DFT results

Within r²SCAN+rVV10, the (0001) surface of AlSiTe (R-3m) is found to have a semilocal ionisation energy of 4.64 eV and a semilocal electron affinity of 3.47 eV.
The (010) facet of AlFe6TaTi2Si2 (Immm) was studied in r²SCAN+rVV10, where its semilocal ionisation energy equals 4.63 eV and its semilocal electron affinity equals 3.87 eV.
Within r²SCAN+rVV10, the (001) facet of SnCuKSe3 (C2/c) (against: TiO2) is found to have a semilocal ionisation energy of 3.95 eV and a semilocal electron affinity of 3.74 eV.
The (001) facet of KH11C6O2 (P-1) was studied in r²SCAN+rVV10, where its semilocal ionisation energy equals 5.62 eV and its semilocal electron affinity equals 0.31 eV.
The (01-12) facet of AlInF6 (R-3) was studied in r²SCAN+rVV10 (remark: about 0.4 eV less on a face of like energy), where its semilocal ionisation energy equals 11.29 eV and its semilocal electron affinity equals 5.05 eV.
The (22-3) surface of Mg3CdTeSe3 (Cm) (atoms: as cut, against: water) was studied in r²SCAN+rVV10 (remark: from the mean of two faces 0.3 eV apart), where its semilocal ionisation energy equals 5.34 eV, its semilocal electron affinity equals 2.91 eV, its margin for making hydrogen at pH 7 without a hybrid equals 1.11 eV, its margin for making oxygen at pH 7 without a hybrid equals 0.09 eV and its limiting margin for splitting neutral water without a hybrid equals 0.09 eV.
The (001) facet of HfMg2O4 (P4_122) was studied in r²SCAN+rVV10, where its semilocal ionisation energy equals 6.42 eV and its semilocal electron affinity equals 0.83 eV.
Within r²SCAN+rVV10, the (101) facet of Al2RbCs2AsSe3 (Pnma) is found to have a semilocal ionisation energy of 2.91 eV and a semilocal electron affinity of 0.61 eV.
The (100) facet of Pt4Br7F9 (P1) was studied in r²SCAN+rVV10 (remark: from the mean of two unlike faces), where its semilocal ionisation energy equals 7.82 eV and its semilocal electron affinity equals 6.24 eV.
The (001) surface of Hg(NO3)2 (P42/nmc) was studied in r²SCAN+rVV10, where its semilocal ionisation energy equals 8.22 eV and its semilocal electron affinity equals 5.58 eV.
Within DFT (r2SCAN), the (110) surface of BeCN2 (I-42d) is found to have a semilocal ionisation energy of 7.08 eV and a semilocal electron affinity of 2.19 eV.
The (10-14) facet of TlBO3 (R-3c) was studied in r²SCAN+rVV10, where its semilocal ionisation energy equals 7.19 eV and its semilocal electron affinity equals 5.94 eV.
Within r²SCAN+rVV10, the (001) facet of Nb2CuF14 (C2) is found to have a semilocal ionisation energy of 10.17 eV and a semilocal electron affinity of 9.00 eV.
The (130) facet of GaMgCsTe3 (Cmcm) was studied in r²SCAN+rVV10, where its semilocal ionisation energy equals 4.30 eV and its semilocal electron affinity equals 3.44 eV.
Within r²SCAN+rVV10, the (001) facet of U2ScLiO4Cl8 (P-1) is found to have a semilocal ionisation energy of 8.17 eV and a semilocal electron affinity of 6.22 eV.
Within DFT (r2SCAN), the (11-20) facet of Ca3TeO6 (R-3) (remark: from the mean of two faces 0.8 eV apart; about 1.5 eV less on a face of like energy) is found to have a semilocal ionisation energy of 5.57 eV and a semilocal electron affinity of 1.68 eV.
Within r²SCAN+rVV10, the (10-1) facet of BiNaK2O4 (P2/c) (atoms: as cut, against: water) is found to have a semilocal ionisation energy of 5.25 eV and a semilocal electron affinity of 3.61 eV.
The (0001) facet of HoLiTe2 (R-3m) was studied in DFT (r2SCAN) (remark: 4f levels left out), where its semilocal ionisation energy equals 4.33 eV and its semilocal electron affinity equals 2.98 eV.
Within r²SCAN+rVV10, the (001) surface of Ba10Zr4TiS20 (I4/m) (against: TiO2) is found to have a semilocal ionisation energy of 4.57 eV and a semilocal electron affinity of 3.87 eV.
Within r²SCAN+rVV10, the (100) surface of rock-salt BaTe (Fm-3m) (atoms: as cut) is found to have a semilocal ionisation energy of 4.37 eV and a semilocal electron affinity of 2.45 eV. In the lab, BaTe (cubic, Fm-3m) shows an ionisation energy of 4.8 eV (298 K, photoelectric threshold) and an electron affinity of 1.43 eV (298 K).
The (100) surface of VBO4 (I-4) was studied in r²SCAN+rVV10, where its semilocal ionisation energy equals 9.19 eV and its semilocal electron affinity equals 5.85 eV.
The (010) facet of PtBr2F2 (Pmna) was studied in r²SCAN+rVV10, where its semilocal ionisation energy equals 7.57 eV and its semilocal electron affinity equals 6.75 eV.
The (010) facet of gamma-Ca2SiO4 (Pnma) was studied in r²SCAN+rVV10 (remark: from the mean of two faces 0.4 eV apart; about 0.3 eV more on a face of like energy), where its semilocal ionisation energy equals 5.26 eV and its semilocal electron affinity equals 0.52 eV.
The (001) facet of SrBa2Ge2O7 (I4/mmm) was studied in DFT (r2SCAN), where its semilocal ionisation energy equals 3.01 eV and its semilocal electron affinity equals 0.87 eV.
Within r²SCAN+rVV10, the (001) facet of WTi2O7 (P2_1/m) is found to have a semilocal ionisation energy of 9.15 eV and a semilocal electron affinity of 7.18 eV.
Within r²SCAN+rVV10, the (01-12) surface of TlGa3(BO3)4 (R-3c) (remark: from the mean of two faces 0.3 eV apart) is found to have a semilocal ionisation energy of 8.01 eV and a semilocal electron affinity of 4.66 eV.
Within DFT (r2SCAN), the (110) facet of Hf2Tm2O7 (Ama2) (against: InP) (remark: 4f levels left out) is found to have a semilocal ionisation energy of 6.75 eV and a semilocal electron affinity of 2.43 eV.
The (0001) facet of AlGa2Ge3As3O18 (P312) (against: GaN) was studied in r²SCAN+rVV10, where its semilocal ionisation energy equals 9.59 eV and its semilocal electron affinity equals 6.70 eV.
Within r²SCAN+rVV10, the (001) surface of LaPS (Pnma) is found to have a semilocal ionisation energy of 5.18 eV and a semilocal electron affinity of 4.69 eV.
The (100) surface of PdHfF8 (C2/c) was studied in r²SCAN+rVV10, where its semilocal ionisation energy equals 10.16 eV and its semilocal electron affinity equals 8.12 eV.
The (001) facet of TaGaO4 (C2/m) (against: SiC) was studied in DFT (r2SCAN), where its semilocal ionisation energy equals 7.51 eV and its semilocal electron affinity equals 2.78 eV.
Within DFT (r2SCAN), the (201) facet of MoVLiO6 (P2/m) (remark: about 1.4 eV less on a face of like energy; the crystal distorts in a learned potential) is found to have a semilocal ionisation energy of 8.44 eV and a semilocal electron affinity of 5.84 eV.